First-principles data

[r²SCANh] PdTi7Si16O48 in P1: ΔHf = -2.95 eV atom⁻¹
[r²SCAN+rVV10] GeS in Pm: ΔHf = -0.26 eV atom⁻¹; vs experiment: GeS (Pnma): formation enthalpy -0.358 eV/atom (298 K)
[r²SCAN+rVV10] YCuTe2 in P3m1: ΔHf = -1.05 eV atom⁻¹
[r²SCAN+D4] Ge29Se27 in Cm: ΔHf = -0.16 eV atom⁻¹